When cyclo[CH2CH2CH2CH2CH] adsorbed on Si-terminated tetragonal MoSi2(112) is calculated with r2SCAN+rVV10//rev-vdW-DF2 (remark: the same calculation in rev-vdW-DF2 missed its lab check), the formation energy (against CH4(g) and H2(g)) is 3.15 eV.

We ran a collision-limit estimate on r2SCAN-D4//PBE0-D3(BJ) on the gas-phase reaction Ge(NMe2)3 → Ge(NMe2)2 + NMe2 (remark: not checked against measurements) and found that its log10 of an upper bound on the high-pressure rate constant in s⁻¹ (200 °C) is 8.0, its log10 of an upper bound on the high-pressure rate constant in s⁻¹ (300 °C) is 9.9 and its log10 of an upper bound on the high-pressure rate constant in s⁻¹ (400 °C) is 11.3.

When an ordered monolayer of the thiol C18H38S (R-SH → RS* + ½ H2, R = octadecyl) on bare Pt(111) (5 molecules per nm², 1 per cell) is calculated with optB88-vdW on rev-vdW-DF2 geometries (remark: this kind of calculation missed its lab check; such changes were mostly too negative; noisy by about 0.05 eV), the change in work function on coating is -2.42 eV.

When the reaction Si-H* + PH2(tBu) → Si-PH2* + isobutane (PH2(tBu) = (tert-butyl)phosphine) on Si(110) covered by a monolayer of hydrogen (one atom bound to each uppermost Si) (1.25 nm² cell) is calculated with r2SCAN+rVV10 (remark: not checked against measurements), the reaction energy (from the separated reactants to the separated products) is -0.66 eV.

We ran DFT (r2SCAN) on an O atom (bonded to 3 In; 2.89 Å from the defect) at interstitial H (charge +1; as a hydroxyl; nearest metals In at 2.5 Å, In at 2.6 Å, Zn at 2.8 Å, In at 3.1 Å and Ga at 3.3 Å) in amorphous mixed oxide of indium, gallium and zinc in the atomic proportions 10:1:1 (remark: such values missed their lab check; a learned potential made the glass) and found that its quadrupole coupling C_Q of ¹⁷O is 4.41 MHz and its field-gradient asymmetry η is 0.34.

When the aqueous cleavage of the Sc-N bond of Sc(OH)2(H2O)-NHSc(OH)2(H2O) (a cluster model of ScN) by H3PO4 (3 further explicit waters, etchant at 1 mol/L, a path on which the metal first binds the new group) is calculated with PBE0-D3(BJ)/SMD//B3LYP-D4 (remark: this method missed its lab check; includes the metal's uptake of water; the metal may hold too few waters; forms with a further bridge, which can be much lower, were left out), the Gibbs energy of the reactant complex relative to the separated reactants (25 °C) is -99.1 kJ/mol, the Gibbs energy of the first transition state relative to the separated reactants (Sc-O forms, 25 °C) is -90.5 kJ/mol, the Gibbs energy of the first intermediate relative to the separated reactants (with the bond whole and a new group other than water on the metal, 25 °C) is -124.5 kJ/mol, the Gibbs energy of the second transition state relative to the separated reactants (Sc-O forms, 25 °C) is -99.5 kJ/mol, the Gibbs energy of the second intermediate relative to the separated reactants (with the bond whole and a new group other than water on the metal, 25 °C) is -132.5 kJ/mol and the Gibbs energy of the product complex relative to the separated reactants (25 °C) is -182.2 kJ/mol.

When the aqueous cleavage of the Si-N bond of SiF3-NHSiH3 (a cluster model of silicon nitride) by HCl (3 further explicit waters, etchant at 1 mol/L, its parts already together, associative path) is calculated with PBE0-D3(BJ)/SMD//B3LYP-D4 (remark: this method missed its lab check; the change with temperature is unreliable; ωB97M-V's Si-N barriers are far below those from measured etch rates), the log10 of the Eyring rate per bond in s⁻¹ (80 °C, 1 mol/L of preassociated etchant) is 3.8.

We ran B2GP-PLYP-D3(BJ)//ωB97X-D3(BJ) on the gas-phase dissociative electron attachment e⁻ + TaCl2(OEt) → TaCl2⁻ + OEt (remark: not checked against measurements; a ground state's spin is unsure; a structure keeps a stray imaginary mode) and found that its thermochemical threshold energy at 0 K is 3.65 eV.

We ran transition-state theory on r2SCAN+rVV10 on tricarbonyl(trimethylenemethane)ruthenium adsorbed on a full inhibitor layer of butanal (bound by butanal + H* → C4H9O*; 3.0 per nm²), less one molecule per cell, on hydroxylated m-ZrO₂(1̄11) surface (4.5 bridging OH/nm²) (1.33 nm² cell, gas at 10 Pa) (remark: not checked against measurements; with estimated vibrations) and found that its log10 of the equilibrium fractional coverage by the intact molecule, ignoring reactions (250 °C) is -5.2.

When a pseudomorphic Nb overlayer on Pt(100) is calculated with DFT (PBEsol) (remark: the same calculation in r2SCAN+rVV10 missed its lab check on wetting; the program warned about an electronic state), the binding energy per atom of the first monolayer against free atoms (positive if bound) is 8.11 eV.

We ran DD-PBE0 on O-site vacancy in amorphous quaternary In–Ga–Zn–O, In:Ga:Zn = 4:1:1 (mean over sites) (remark: a learned potential made the glass; not checked against measurements) and found that its lowest single-hop barrier (charge +2, the vacancy moves) is 0.59 eV.

We ran r2SCAN + Landauer transport on fcc Rh Σ5 (310)[001] symmetric tilt grain boundary with C segregant (interstitial, 1.09 solute atoms per nm²) (remark: this method missed its lab check on pure metals' clean boundaries; may not be converged) and found that its specific resistance added to the clean boundary's is 0.002 fΩ m², its specific resistance is 0.526 fΩ m², its mean electron reflection probability is 55.4 % and its Landauer conductance per area is 1.054 ×10¹⁵ S/m².

We ran RPBE on r2SCAN geometries on amorphous Ta₅₀Si₂₀N₃₀ with one Ta atom replaced by Pt (mean over sites) (remark: not checked against measurements; a learned potential made the glass; some hops differ from the host atom's; sites were chosen for an easy hop of the host's atom) and found that its binding energy to a neighbouring Ta vacancy (positive if they attract) is 0.14 eV and its activation energy of the vacancy hop relative to Ta's own (barrier difference less binding) is -1.08 eV.

We ran hybrid DFT (HSE06) on a N vacancy defect (VN) in sinoite (disilicon dinitride oxide) (charge 0, spin 1/2, about C1 symmetry, nucleus: N with 3 Si at 1.71 to 1.72 Å, 4.67 Å from the atom with the most spin) (remark: a lower, rearranged state exists; the state is in doubt) and found that its principal ¹⁴N hyperfine value (smallest in size) is 10.2 MHz, its principal ¹⁴N hyperfine value (middle in size) is 10.4 MHz, its principal ¹⁴N hyperfine value (largest in size) is 18.5 MHz and its core-polarization part of the isotropic ¹⁴N hyperfine coupling is -2.43 MHz.

When B2 CdAg is calculated with r2SCAN (VASP) (remark: not checked against measurements; the lattice has imaginary phonons at 295 K in one or more functionals), the Fermi surface area summed over both spins is 33.7 Å⁻², the mean Fermi velocity is 16.0 ×10⁵ m/s and the density of states at the Fermi level is 0.248 states/(eV atom).

When the gas-phase oxidative addition Mo(CH2CHCH2)Cp(CO) + H2O → MoH(CH2CHCH2)Cp(OH)(CO) is calculated with ωB97X-D3(BJ), the O-H distance (broken bond, in the product) is 2.43 Å, the O-H Mayer bond order (broken bond, in the product) is 0.00, the Mo-O distance (new bond in the product) is 2.06 Å, the Mo-O Mayer bond order (new bond in the product) is 0.84, the Mo-H distance (new bond in the product) is 1.69 Å and the Mo-H Mayer bond order (new bond in the product) is 0.89.